Calculated properties

Q: What does hybrid DFT (HSE06) give for HfNbV₂C₄ [P2/m, monoclinic] (remark: doubtful: it includes the strain energy of another functional's geometry)?
A: The ΔH_f is -0.64 eV atom⁻¹.

Task: estimate the SevenNet-0 (machine-learned potential) result for BeHgGeTe₄ [I4̄, tetragonal].
Answer: ΔH_f -0.19 eV atom⁻¹

Task: estimate the rSCAN result for AuRhO2 [P63/mmc] (remark: doubtful: it includes the strain energy of another functional's geometry).
Answer: ΔH_f -0.58 eV atom⁻¹

Task: estimate the DFT-PBEsol result for HfTiC₂ [Pmmn, orthorhombic].
Answer: ΔH_f -0.92 eV atom⁻¹

Q: What does PET-MAD-S 1.6 (machine-learned potential) give for TiAu₂ [P4/nmm, tetragonal]?
A: The ΔH_f is -0.32 eV atom⁻¹.

Task: estimate the hybrid DFT (HSE06) result for Ti₂GaN [R3m, rhombohedral] (remark: doubtful: it includes the strain energy of another functional's geometry).
Answer: ΔH_f -1.27 eV atom⁻¹

Q: What does r2SCAN+rVV10 give for Ti2GaC [R-3m]?
A: The ΔH_f is -0.86 eV atom⁻¹.

Q: What does r2SCAN+SOC give for CuAgB2Se4 [P-1] (remark: doubtful: it includes the strain energy of another functional's geometry)?
A: The ΔH_f is -0.13 eV atom⁻¹.

Q: What does PBEsol+D3(BJ) give for BeGeAs₂ [I4̄2d, tetragonal]?
A: The ΔH_f is -0.13 eV atom⁻¹.

Q: What does WC give for Ba₂SrCdS₄ [Cmmm, orthorhombic] (remark: doubtful: it includes the strain energy of another functional's geometry)?
A: The ΔH_f is -1.63 eV atom⁻¹.

Task: estimate the r2SCAN+rVV10+SOC result for W₃Si₄ [I4/mmm, tetragonal].
Answer: ΔH_f -0.27 eV atom⁻¹

Task: estimate the DFT-PBEsol result for Ag₂InAlS₂Se₂ [C2, monoclinic].
Answer: ΔH_f -0.53 eV atom⁻¹

Task: estimate the SCAN result for Mg₂TiO₄ [C2/m, monoclinic].
Answer: ΔH_f -3.14 eV atom⁻¹
As measured, Mg2TiO4 (Fd-3m) has a formation enthalpy of -2164 kJ/mol (298 K).

Q: What does mBEEF give for Zr₂Ir₃Cd₂ [R3̄m, rhombohedral]?
A: The ΔH_f is -0.54 eV atom⁻¹.

Q: What does DFT (r2SCAN) give for In₃Ga₃NPSb₄ [Pmm2, orthorhombic]?
A: The ΔH_f is -0.10 eV atom⁻¹.

Q: What does MS1 give for ZrInZn₂ [I4̄m2, tetragonal]?
A: The ΔH_f is -0.13 eV atom⁻¹.

Task: estimate the DFT-PBEsol result for TiMnIr₈ [P4/m, tetragonal].
Answer: ΔH_f -0.29 eV atom⁻¹

Task: estimate the PET-OMAD-S (machine-learned potential) result for CaAgBi [F4̄3m, cubic].
Answer: ΔH_f -0.57 eV atom⁻¹

Task: estimate the hybrid DFT (HSE06) result for CaZnAg₄ [F4̄3m, cubic] (remark: doubtful: it includes the strain energy of another functional's geometry).
Answer: ΔH_f -0.10 eV atom⁻¹

Q: What does AM05 give for BaZnGa₃ [I4̄m2, tetragonal]?
A: The ΔH_f is -0.41 eV atom⁻¹.

Task: estimate the revTPSS result for Pb₂HgSTe₂ [Imm2, orthorhombic] (remark: doubtful: it includes the strain energy of another functional's geometry).
Answer: ΔH_f -0.23 eV atom⁻¹

Task: estimate the DFT (r2SCAN) result for In₄SbAs₅ [Imm2, orthorhombic].
Answer: ΔH_f -0.19 eV atom⁻¹

Task: estimate the DFT (LDA) result for Pb₄S₃Se₃Te₂ [P3m1, trigonal] (remark: doubtful: it includes the strain energy of another functional's geometry).
Answer: ΔH_f -0.07 eV atom⁻¹

Q: What does DFT-PBEsol give for RbMgInCl₆ [P312, trigonal]?
A: The ΔH_f is -1.65 eV atom⁻¹.

Q: What does DFT (r2SCAN) give for AgInSn [P6₃mc, hexagonal]?
A: The ΔH_f is 0.07 eV atom⁻¹.

Task: estimate the AM05 result for KNa₂CaH₅ [Immm, orthorhombic].
Answer: ΔH_f -0.20 eV atom⁻¹

Task: estimate the DFT (LDA) result for GePb5C2 [Pmm2].
Answer: ΔH_f 0.94 eV atom⁻¹

Q: What does DFT (LDA) give for K4SiCN4 [C2/m] (remark: doubtful: it includes the strain energy of another functional's geometry)?
A: The ΔH_f is -0.48 eV atom⁻¹.

Q: What does optB88-vdW give for KIrS₂ [R3̄m, rhombohedral]?
A: The ΔH_f is -0.92 eV atom⁻¹.

Q: What does DFT-PBEsol give for Hf2P2Se [P-3m1]?
A: The ΔH_f is -0.81 eV atom⁻¹.

Task: estimate the DFT-PBEsol result for Mg₄Pt₃AuAl₂ [C2, monoclinic].
Answer: ΔH_f -0.75 eV atom⁻¹

Task: estimate the r2SCAN+rVV10 result for PbMgS₂ [C2/m, monoclinic].
Answer: ΔH_f -1.18 eV atom⁻¹